Computed values

Y₃S₄(100) surface in I4/mmm by r2SCAN => surface energy γ 0.56 J/m2
Pb₂BiIn₃S₈(001) surface in C2/m, another cut by r2SCAN (remark: may be polar) => surface energy γ 0.55 J/m2
ordered Ba₁.₅Sr₁.₅Ag₂Te₇(101̄1) surface in P3̄ by r2SCAN+rVV10 => surface energy γ 0.50 J/m2
Na₃MgBiSe(021) surface in Cc by r2SCAN+rVV10 => surface energy γ 0.35 J/m2
OF₂ (oxygen difluoride) in Imm2, (123) surface by r2SCAN+rVV10 => surface energy γ 0.09 J/m2
FeF₄ (iron(IV) fluoride) in I4₁md, (101) surface by r2SCAN (remark: may be polar) => surface energy γ 0.28 J/m2
LiIn₄P₃Te₂(001) surface in I4̄m2 by r2SCAN+rVV10 (remark: may be polar) => surface energy γ 0.85 J/m2
CsBiO3 in P63/mmc, (10-10) surface by r2SCAN+rVV10 => surface energy γ 0.24 J/m2
CuGaGeSiAs₂P₂(011̄) surface in P1 by r2SCAN (remark: may be polar) => surface energy γ 0.93 J/m2
Fe₇Ru₂Si₉(112̄1) surface in P3̄m1, no spin by r2SCAN => surface energy γ 1.98 J/m2
SrIn₂O₄ (strontium indium oxide) in Cmcm, (131) surface by r2SCAN => surface energy γ 1.01 J/m2
TeO₂ (tellurium(IV) oxide) in Pbcn, (010) surface by r2SCAN => surface energy γ 0.22 J/m2
TbThSe₂(101̄7) surface in R3̄m by PBEsol => surface energy γ 0.91 J/m2
HfZrCu(111) surface in Fmmm by r2SCAN => surface energy γ 1.82 J/m2
Be₂Si₉S₂₀(210) surface in P4̄2m by r2SCAN => surface energy γ 0.16 J/m2
Cu2CdSiSeS3 in Cm, (001) surface by r2SCAN+rVV10 => surface energy γ 0.51 J/m2